DFT results

compound	case	method	remark	reaction enthalpy ΔH at T = 298 K [eV]
reaction MoOCl4(g) → Mo(s) + 2 Cl2(g) + 1/2 O2(g)	-	ωB97M(2) with measured sublimation enthalpies	the same calculation in ωB97M-V missed its lab check	6.05
reaction Ru(EtCp)(dmpd)(g) + 22/3 H2(g) → Ru(s) + 16/3 C2H4(g) + 10/3 CH4(g)	dmpd: 2,4-dimethylpentadienyl	ωB97M-V with measured sublimation enthalpies	this method missed its lab check	-1.56